RPBE//rev-vdW-DF2 predicts that the reaction NiCp(NO)* + H* → Ni(NO)* + CpH* on Si-terminated NiSi2(111) precovered with 7.8 H per nm² (1.15 nm² cell) (remark: the layer rearranges into a higher form than its reference, and a lower one may exist; the surface itself rearranges; DFT didn't follow the whole path) has an activation barrier from the separately adsorbed reactants of 0.98 eV.
HSE06 on r²SCAN geometries predicts that an O atom (bonded to 1 Ga and 2 Zn; 3.95 Å from the defect) at an O vacancy holding two H (charge +2; as one H on metal and a hydroxyl; the missing O was bonded to 2 Ga and 1 Zn; nearest metals Ga at 1.8 Å, Ga at 1.9 Å, Zn at 2.6 Å, Zn at 3.2 Å and Ga at 3.4 Å) in amorphous phase of In-Ga-Zn-O with 1:3:6 cation stoichiometry (remark: such values missed their lab check; a learned potential made the glass) has a quadrupole coupling C_Q of ¹⁷O of 4.81 MHz.
HSE06 + transition-state theory with r²SCAN prefactors gives interstitial hydrogen in amorphous indium titanium oxide (In:Ti = 5:1) (mean over samples) (remark: a learned potential made the glass; the activation energy is too high, to judge by measurements on In-Ga-Zn oxides) an activation energy of the defect's diffusivity (charge +1, 100 to 400 °C) of 1.29 eV.
r²SCAN gives (111) cleavage with He occupying interstitial sites on the fracture plane in Rh (Fm-3m) (4.0 He atoms/nm² (1 per 4 primitive surface cells), charge-neutral supercell, cleaved between atomic layers 2.19 Å apart, He on the relaxed cleavage surface) (remark: r2SCAN probably overstates the clean faces' magnetism) a work function (of the face with He) of 5.12 eV.
PBE0-D3(BJ)/SMD//B3LYP-D4 gives Ga–P bond cleavage in GaCl2(H2O)-PH2 (a cluster model of GaP) by HBr in aqueous solution (microsolvated by 3 additional H2O, c(preassociated etchant) = 1 mol/L, entering ligand first adds to the metal center) (remark: this method missed its lab check; includes the metal's uptake of water; the metal may hold too few waters) a Gibbs energy of the first intermediate relative to the separated reactants (with the bond whole and no new group other than water on the metal, 25 °C) of 6.3 kJ/mol.
LAK with a full core hole on r²SCAN geometries gives an O atom (neighbours Zn at 1.92 Å (which has 5 O), Zn at 1.93 Å (4 O), Zn at 1.95 Å (4 O), Zn at 2.06 Å (5 O)) in amorphous indium-zinc oxide (1:5 In:Zn) (pristine structure from quench run 1, 1 eV line broadening, absolute energy scale set by the measured peak of ZnO) (remark: such values missed their lab check; a learned potential made the glass) an onset of the O K-edge absorption (where the cross-section reaches 0.25 Mb) of 532.44 eV, a centroid of the O K-edge absorption (over 528 to 548 eV) of 538.74 eV, a peak energy of the O K-edge absorption (1st of 2 peaks) of 535.8 eV and a peak energy of the O K-edge absorption (2nd of 2 peaks) of 538.7 eV.
HSE06 ΔSCF on r²SCAN+rVV10 geometries gives a surface O atom (bonded to 3 Y, and to C of the adsorbate; 0.3 Å below the adsorbate-free surface's top heavy atom) beside intact adsorbed HCOOH on bixbyite Y2O3 exposing an adsorbate-free (111) plane (0.52 nm⁻² coverage) (remark: its lab check passed, but had no case like this; at best metastable, as a reacted form is lower) a core-level O 1s binding energy (from the vacuum level of the adsorbate-free surface, calibrated to one measured line) of 535.78 eV and a core-level O 1s binding-energy shift (relative to the substrate's own line) of 2.03 eV.
r²SCAN predicts that an In atom (bonded to 5 O; to 6 O without the defect; 2.68 Å from the defect) at interstitial H (charge -1; as H on metal; nearest metals In at 1.8 Å, Zn at 2.2 Å, Zn at 2.5 Å, In at 2.7 Å and In at 3.0 Å) in amorphous indium-zinc oxide (2:1 In:Zn) (remark: such values missed their lab check, which had only other elements; a learned potential made the glass; usually not the lowest form at this charge; includes a lasting rearrangement of the glass) has a quadrupole coupling C_Q of ¹¹⁵In of -166 MHz and a field-gradient asymmetry η of 0.72.
HSE06-D3(BJ) on r²SCAN+rVV10 geometries gives a bilayer of α-In2Se3-type Al2Te3 (fourfold side down) on α-In2Se3-type Al2Te3 (fourfold side up) midway between AcBbA BcCaB and AcBbA CaAbC stacking (site order: bottom to top, uppercase = anion) (remark: not checked against measurements; sensitive to the layer spacing, which this method didn't relax) an energy relative to AcBbA BcCaB stacking of 31.39 meV per unit cell.
HISS predicts that H_i-W_Hf in ordered Hf0.5Zr0.5O2 (Pc) (spin magnetic moments of 2 and 1 μB in charge states +1 and 0, respectively, metastable in charge state +1) (remark: a lower electronic state was found; one vibration describes it poorly; such values missed their lab check) has a Huang Rhys factor (charge +1, from the geometry of charge 0) of 42, an effective phonon energy (charge +1, along the +1/0 configuration coordinate) of 87 meV, a Huang Rhys factor (charge 0, from the geometry of charge +1) of 23 and an effective phonon energy (charge 0, along the +1/0 configuration coordinate) of 95 meV.
RPBE gives Si/Ir(100) (single adatom) (remark: not checked against measurements) an adsorption energy from the free atom (negative if bound) of -6.367 eV.
DD-RSH-CAM predicts that the Pd_i defect in B20 RuSi (remark: an unsure finite-size correction; a lower state may be missing; spin-orbit coupling matters here, and is left out; may be too deep; less sure for a partly filled d or f shell; this method missed its lab check) has a transition level above valence band (0/-1) of 0.20 eV and a transition level below conduction band (0/-1) of 0.26 eV.
r²SCAN+rVV10 gives vacancy-compensated Tm-doped Pca2₁ Hf0.5Zr0.5O2, Tm on 6.25% of cation sites and vacancies on 1.56% of O sites (zero pressure, one Hf15Zr15Tm2O63 SQS) an effective coordination number of O of 3.4 and a mean bond length of O of 2.139 Å.
r²SCAN with HSE06 band edges gives Ni on Al's site in InAl3As4 (P-43m) (an ordered alloy) (remark: this method missed its lab check) a lowest stable charge of -2 e.
HSE06 on r²SCAN+rVV10 geometries gives Ca+Sn co-substituted AlN in the zinc blende structure (cation site fractions: Ca 25%, Sn 25%) (zero pressure, one Al24Ca12Sn12N48 SQS) (remark: this method missed its lab check) a calculated band gap (counting any defect levels) of 1.53 eV.
HSE06 on r²SCAN geometries gives a Ga atom (bonded to 5 O at 1.87 to 1.97 Å) in amorphous gallium-zinc oxide (5:1 Ga:Zn) (non-defective cell, melt-quench realization 6) (remark: such values missed their lab check; a learned potential made the glass) a quadrupole coupling C_Q of ⁷¹Ga of 12.7 MHz.